Calculated properties

B1 PbS, +2% biaxial strain parallel to (111), zero out-of-plane strain by r2SCAN → strain energy per atom 8.256 meV atom⁻¹, mean biaxial stress (tension positive) 2.381 GPa
wurtzite MgTe (P63mc), -1.5% biaxial strain in the (0001) plane by LDA → strain energy per atom 2.985 meV atom⁻¹, mean biaxial stress (tension positive) -0.978 GPa
tetragonal Hf₃SnO₈ (I4̄2m), (001) plane strained biaxially by +3.6% by r2SCAN → strain energy per atom 46.77 meV atom⁻¹, mean biaxial stress (tension positive) 17.61 GPa
monoclinic ScInS₃ (P2₁/m), -0.75% uniaxial strain parallel to [010] by r²SCAN+D3(BJ) → strain energy per atom 0.401 meV atom⁻¹, longitudinal stress in uniaxial tension (+) or compression (−) -0.611 GPa